Simulation summary

* amorphous Si-O-C network in which 9% of the atoms are C and none are H (model stoichiometry Si₄₂C₁₀O₆₄), reaction Si-O + HCl → Si-Cl + H-O of one molecule with one Si-O bond, one site selected for low final-state energy, d(Si–O) = 1.68 Å, ∠Si–O–Si = 125°, attacked Si with 3 O and 1 C neighbors, leaving O with 2 Si: r2SCAN+rVV10 (remark: not checked against measurements; the glass is a bond-switching model) insertion energy of the intact molecule from the gas phase to a site beside the bond in the empty glass -0.49 eV
* gas-phase reaction Zr(OMe)3(OtBu) → Zr(OH)(OMe)3 + Me2C=CH2: transition-state theory on ωB97M-V//PBE0-D3(BJ) (remark: not checked against measurements) common logarithm of the unimolecular rate coefficient in the high-pressure limit (s⁻¹), 200 °C -14.9, common logarithm of the unimolecular rate coefficient in the high-pressure limit (s⁻¹), 300 °C -9.9, common logarithm of the unimolecular rate coefficient in the high-pressure limit (s⁻¹), 400 °C -6.4
* Ag (fcc) GB Σ9 (111)/(1̄1̄5) (asymmetric tilt about [11̄0]): r2SCAN meta-GGA nearest-neighbour Ag–Ag spacing (minimum) 2.77 Å
* a-Al₂O₃ with a surface OH coverage of 7.2 per nm², reaction O-H* + Mo(NMe2)4 → O-Mo(NMe2)3* + HNMe2 (Mo(NMe2)4 = tetrakis(dimethylamido)molybdenum) at a full inhibitor layer of bis(dimethylamino)dimethylsilane (bound by SiMe2(NMe2)2 + H* → SiC4H12N* + C2H7N; 1.8 per nm²), less one molecule per cell,, 1.11 nm² of surface per supercell: HSE06-D3(BJ)//r2SCAN+rVV10 (remark: not checked against measurements; an unconfirmed saddle; one patch of a glass that a learned potential made; the slab has a lower form) energy of the transition state with respect to the separated reactants -0.81 eV, ΔE_TS, inhibited minus uninhibited surface, each at its best site 0.22 eV
* oxidative addition RhH(CO)₃(g) + SiH₂Cl₂(g) → RhH(SiH₂Cl)Cl(CO)₃(g): transition-state theory with Eckart tunneling on PW6B95-D3(BJ)//ωB97X-D3(BJ) (remark: the same calculation in ωB97M-V missed its lab check on rates; may be far slower at low pressure) log₁₀[k_∞(100 °C)/(cm³ molec⁻¹ s⁻¹)] -24.3, log₁₀[k_∞(200 °C)/(cm³ molec⁻¹ s⁻¹)] -22.4, log₁₀[k_∞(300 °C)/(cm³ molec⁻¹ s⁻¹)] -21.1, log₁₀[k_∞(400 °C)/(cm³ molec⁻¹ s⁻¹)] -20.2
* uncovered (0001) face of ruthenium, W atom (bonded to 6 C, and to 2 Ru of the surface) of intact adsorbed W(CO)6, surface concentration Γ = 0.99 nm⁻²: r2SCAN+rVV10 (remark: at best metastable, as a reacted form is lower) shortest W-C bond distance 2.00 Å, longest W-C bond distance 2.40 Å, d_min(W_ads–Ru_surf) 2.71 Å, longest W–Ru bond length to the surface 2.75 Å, vertical offset Δz from the highest non-H atom of the pre-adsorption surface 2.4 Å
* monoclinic ordered Hf₀.₅Zr₀.₅O₂ (P2₁), Na_Zr center, alloy with ordered site occupancies: r2SCAN meta-GGA (remark: the spin is unsure) no. of unpaired e⁻ (charge 0) 1, no. of unpaired e⁻ (charge -1) 0.0, no. of unpaired e⁻ (charge -2) 1, no. of unpaired e⁻ (charge -3) 0.0, μ_Na in the PAW sphere at defect charge state q = 0 0.00 Bohr magnetons
* interstitial O in amorphous In-Ga-Zn oxide (In:Ga:Zn = 2:3:1), at a site where it rests at charge 0 as a peroxide ion, with O bonded to In at 2.11 Å, In at 2.17 Å, and O bonded to In at 2.12 Å, In at 2.12 Å, Fermi level at the conduction band minimum, against ½O2: HISS (remark: a learned potential made the glass; not checked against measurements, and a related check on crystals missed; one site in one model) formation energy of the defect in the 0 charge state 1.30 eV, formation energy of the defect in the -2 charge state -2.17 eV
* TiNCl₃* dissociation into TiCl₃* and N* on the N/Ti-terminated TiN(100) surface: harmonic transition-state theory on rev-vdW-DF2 (remark: this method missed its lab check on barriers) log10(k_1/s⁻¹), forward step, T = 200 °C -13.0, log10(k_1/s⁻¹), forward step, T = 300 °C -8.4, log10(k_1/s⁻¹), forward step, T = 400 °C -5.2, log10 of the reverse rate constant in s⁻¹ at 300 °C, per site at unit coverages 12.1
* 180° domain wall of (100) orientation in Hf₀.₅Zr₀.₅O₂ in its polar orthorhombic Pca2_1 structure, with the tetragonal pattern kept and the polar layers shifted by half a cell, cations ordered in planes that alternate along a: DFT (PBEsol) (remark: not checked against measurements) polarization change across the domain wall, O staying in its cation tetrahedron 109.0 μC/cm²
* the gas-phase reaction MoF(OH)4 → MoF(OH)3 + OH: a collision-limit estimate on ωB97M-V//PBE0-D3(BJ) (remark: not checked against measurements) log10(k∞,max/s⁻¹) at 200 °C -18.2, log10(k∞,max/s⁻¹) at 300 °C -11.9, log10(k∞,max/s⁻¹) at 400 °C -7.5
* amorphous mixed oxide of indium, gallium and zinc in the atomic proportions 4:2:3, O atom (bonded to 2 In and 1 Ga at 1.84 to 2.12 Å), undefected host, quenched structure no. 5: HSE06 on r2SCAN geometries (remark: such values missed their lab check; a learned potential made the glass) ¹⁷O quadrupolar coupling constant C_Q 4.98 MHz
* centrosymmetric orthorhombic (Pbcn) Hf₀.₅Zr₀.₅O₂ with Sc dopants on 12.5% and Nb dopants on 12.5% of the metal sites, stress-free, Hf₁₂Zr₁₂Sc₄Nb₄O₆₄ SQS supercell, one configuration: r2SCAN meta-GGA (remark: not checked against measurements) shortest pseudocubic lattice parameter 4.909 Å, middle pseudocubic lattice parameter 5.207 Å, long-axis lattice parameter of the pseudocubic cell 5.728 Å
* cubic OsAl (Pm3̄m), carbon trapped by the aluminum vacancy, C with 4 Os and 1 Al neighbors: r2SCAN meta-GGA (remark: not checked against measurements; the lone vacancy reconstructs, with one Os atom moved from its own site to a site of Al) interstitial C–vacancy binding energy without zero-point correction (positive = attractive) 0.72 eV, binding energy E_b between the vacancy and the C interstitial (zero-point vibrations included, positive if binding is favourable) 0.74 eV
* gas-phase negative ion formation via e⁻ + GeClBr₂ → GeBr₂ + Cl⁻: CCSD(T)//ωB97X-D3(BJ) (remark: not checked against measurements) thermochemical threshold at 0 K -1.54 eV
* C₆H₆ on tetragonal MoSi₂(112) with Si termination: detailed balance with unit sticking on optB88-vdW//rev-vdW-DF2 (remark: the same calculation in rev-vdW-DF2 missed its lab check on binding energies) log10(k_d/s⁻¹) for desorption at 200 °C 8.3, log10(k_d/s⁻¹) for desorption at 300 °C 9.9, log10(k_d/s⁻¹) for desorption at 400 °C 10.9